First-principles data

Within PBEsol (partly with r2SCAN force constants) + T-matrix and Boltzmann transport, Y on Al's site in α-Al2O3 (space group R-3c) (neutral, 1e20 defects/cm³, averaged over directions) (remark: the same calculation in r2SCAN missed its lab check) is found to have a lattice thermal conductivity at 300 K (with only the defect's mass change) of 30.0 W/(m K) and a lattice thermal conductivity at 300 K (with only the defect's force-constant change) of 29.3 W/(m K). Zn on Ga's site in β-Ga2O3 (space group C2/m) (tetrahedral Ga site, charge -1, no free-carrier scattering, 1e20 defects/cm³, axes b < c < a) was studied in r2SCAN + T-matrix and Boltzmann transport (remark: this method missed its lab check on dopants that give free carriers; the defect's scattering is probably a little low), where its lattice thermal conductivity at 300 K (along a) equals 13.7 W/(m K), its lattice thermal conductivity at 300 K (along b) equals 21.9 W/(m K) and its lattice thermal conductivity at 300 K (perpendicular to a and b) equals 17.6 W/(m K). Within r2SCAN + T-matrix and Boltzmann transport, La on Si's site in 3C-SiC (space group F-43m) (neutral, 1 unpaired electron) (remark: this method missed its lab check; leaves out scattering by the defect's spin or reorientation; may not be converged in the phonon mesh; rough, as it's largely extrapolated to long waves) is found to have a lattice thermal conductivity at 300 K (1e21 defects/cm³) of 40.4 W/(m K). Within r2SCAN + T-matrix and Boltzmann transport, a Na_B center in zinc-blende boron nitride (net charge: +1, unpaired electrons: 3, free-carrier scattering omitted) (remark: this method missed its lab check on dopants that give free carriers; the defect's scattering is probably a little low; leaves out scattering by the defect's spin or reorientation) is found to have a lattice thermal conductivity at 300 K (1e17 defects/cm³) of 811 W/(m K), a lattice thermal conductivity at 300 K (1e18 defects/cm³) of 784 W/(m K), a lattice thermal conductivity at 300 K (1e19 defects/cm³) of 653 W/(m K), a lattice thermal conductivity at 300 K (1e20 defects/cm³) of 335 W/(m K) and a lattice thermal conductivity at 300 K (1e21 defects/cm³) of 98.5 W/(m K). Within HSE06 (partly with r2SCAN force constants) + T-matrix and Boltzmann transport, a S_N center in wurtzite aluminum nitride (space group P6_3mc, #186) (charge state +1, free-carrier scattering neglected, directionally averaged) (remark: the same calculation in r2SCAN missed its lab check on dopants that give free carriers; the defect's scattering is probably a little low) is found to have a lattice thermal conductivity at 300 K (1e17 defects/cm³) of 340 W/(m K), a lattice thermal conductivity at 300 K (1e18 defects/cm³) of 335 W/(m K), a lattice thermal conductivity at 300 K (1e19 defects/cm³) of 300 W/(m K), a lattice thermal conductivity at 300 K (1e20 defects/cm³) of 193 W/(m K) and a lattice thermal conductivity at 300 K (1e21 defects/cm³) of 85.4 W/(m K). Within PBEsol (partly with r2SCAN force constants) + T-matrix and Boltzmann transport, a Sb_Si center in β-silicon nitride (defect charge -1, off-center Sb resembling an interstitial next to a vacancy, scattering by free carriers excluded, mean over crystal directions) (remark: the same calculation in r2SCAN missed its lab check on dopants that give free carriers; the defect's scattering is probably a little low; rough, as it's largely extrapolated to long waves; this method makes the pure crystal's conductivity far too high) is found to have a lattice thermal conductivity at 300 K (1e21 defects/cm³) of 17.6 W/(m K). Within PBEsol (partly with r2SCAN force constants) + Boltzmann transport (3- and 4-phonon and isotope scattering), diamond-cubic Ge (space group Fd-3m) (remark: the host's gap nearly or wholly closes in this functional; only informally compared with measurements) is found to have a lattice thermal conductivity at 300 K (free paths limited by boundaries to 20 nm) of 7.28 W/(m K), a lattice thermal conductivity at 300 K (free paths limited by boundaries to 100 nm) of 16.0 W/(m K) and a lattice thermal conductivity at 300 K (free paths limited by boundaries to 1000 nm) of 30.2 W/(m K). Pt on In's site in zinc-blende InP (space group F-43m) (charge -1, no free-carrier scattering) was studied in r2SCAN + T-matrix and Boltzmann transport (remark: this method missed its lab check on dopants that give free carriers; the defect's scattering is probably a little low; rough, as its electronic state depends on the k-points), where its lattice thermal conductivity at 300 K (1e17 defects/cm³) equals 63.5 W/(m K), its lattice thermal conductivity at 300 K (1e18 defects/cm³) equals 58.3 W/(m K), its lattice thermal conductivity at 300 K (1e19 defects/cm³) equals 40.1 W/(m K), its lattice thermal conductivity at 300 K (1e20 defects/cm³) equals 19.5 W/(m K) and its lattice thermal conductivity at 300 K (1e21 defects/cm³) equals 7.88 W/(m K). Within PBEsol (partly with r2SCAN force constants) + T-matrix and Boltzmann transport, a F_P center in zinc-blende aluminium phosphide (q = +2, F relaxed off-site, no electron–phonon scattering) (remark: the same calculation in r2SCAN missed its lab check on dopants that give free carriers; the defect's scattering is probably a little low) is found to have a lattice thermal conductivity at 300 K (1e17 defects/cm³) of 82.4 W/(m K), a lattice thermal conductivity at 300 K (1e18 defects/cm³) of 80.4 W/(m K), a lattice thermal conductivity at 300 K (1e19 defects/cm³) of 66.9 W/(m K), a lattice thermal conductivity at 300 K (1e20 defects/cm³) of 34.7 W/(m K) and a lattice thermal conductivity at 300 K (1e21 defects/cm³) of 12.5 W/(m K). Within PBEsol (partly with r2SCAN force constants) + T-matrix and Boltzmann transport, Mn on Si's site in diamond cubic Si (space group Fd-3m) (neutral, 3 unpaired electrons) (remark: the same calculation in r2SCAN missed its lab check; leaves out scattering by the defect's spin or reorientation; rough, as its electronic state depends on the k-points; rough, as an atom is too loosely held to be harmonic) is found to have a lattice thermal conductivity at 300 K (1e17 defects/cm³) of 124 W/(m K), a lattice thermal conductivity at 300 K (1e18 defects/cm³) of 106 W/(m K), a lattice thermal conductivity at 300 K (1e19 defects/cm³) of 70.4 W/(m K) and a lattice thermal conductivity at 300 K (1e20 defects/cm³) of 27.5 W/(m K). Within r2SCAN + T-matrix and Boltzmann transport, P on Sb's site in AlSb (space group F-43m) (neutral, 1e20 defects/cm³) (remark: this method missed its lab check) is found to have a lattice thermal conductivity at 300 K (with only the defect's mass change) of 33.9 W/(m K) and a lattice thermal conductivity at 300 K (with only the defect's force-constant change) of 44.9 W/(m K). Within PBEsol (partly with r2SCAN force constants) + T-matrix and Boltzmann transport, a B_In center in bixbyite indium(III) oxide (B displaced from the C2 In site (B_i–V_In-like), q = 0) (remark: the same calculation in r2SCAN missed its lab check) is found to have a lattice thermal conductivity at 300 K (1e17 defects/cm³) of 12.8 W/(m K), a lattice thermal conductivity at 300 K (1e18 defects/cm³) of 12.7 W/(m K), a lattice thermal conductivity at 300 K (1e19 defects/cm³) of 12.0 W/(m K) and a lattice thermal conductivity at 300 K (1e20 defects/cm³) of 8.70 W/(m K). Within HSE06 (partly with r2SCAN force constants) + T-matrix and Boltzmann transport, Mn at a substitutional site in diamond (C) (charge state +1, 2 unpaired electrons, free-carrier scattering neglected, defect concentration 1 × 10²⁰ cm⁻³) (remark: the same calculation in r2SCAN missed its lab check on dopants that give free carriers; leaves out scattering by the defect's spin or reorientation; from a small supercell, whose images affect the defect strongly) is found to have a lattice thermal conductivity at 300 K (with only the defect's mass change) of 756 W/(m K) and a lattice thermal conductivity at 300 K (with only the defect's force-constant change) of 829 W/(m K). Within r2SCAN + T-matrix and Boltzmann transport, a Li_i center in wurtzite gallium(III) nitride (space group P6_3mc, #186) (charge state +1, free-carrier scattering neglected, directionally averaged) (remark: this method missed its lab check on dopants that give free carriers; the defect's scattering is probably a little low) is found to have a lattice thermal conductivity at 300 K (1e17 defects/cm³) of 240 W/(m K), a lattice thermal conductivity at 300 K (1e18 defects/cm³) of 238 W/(m K), a lattice thermal conductivity at 300 K (1e19 defects/cm³) of 223 W/(m K), a lattice thermal conductivity at 300 K (1e20 defects/cm³) of 162 W/(m K) and a lattice thermal conductivity at 300 K (1e21 defects/cm³) of 84.1 W/(m K). Br on As's site in zinc-blende GaAs (space group F-43m) (charge +2, no free-carrier scattering, 1e20 defects/cm³) was studied in PBEsol (partly with r2SCAN force constants) + T-matrix and Boltzmann transport (remark: the same calculation in r2SCAN missed its lab check on dopants that give free carriers; the defect's scattering is probably a little low), where its lattice thermal conductivity at 300 K (with only the defect's force-constant change) equals 22.0 W/(m K). A Cu_i center in B4 zinc(II) oxide (charge state +1, free-carrier scattering neglected, defect concentration 1 × 10²⁰ cm⁻³, directionally averaged) was studied in PBEsol (partly with r2SCAN force constants) + T-matrix and Boltzmann transport (remark: the same calculation in r2SCAN missed its lab check on dopants that give free carriers; the defect's scattering is probably a little low), where its lattice thermal conductivity at 300 K (free paths limited by boundaries to 20 nm) equals 8.14 W/(m K), its lattice thermal conductivity at 300 K (free paths limited by boundaries to 100 nm) equals 13.6 W/(m K) and its lattice thermal conductivity at 300 K (free paths limited by boundaries to 1000 nm) equals 19.4 W/(m K).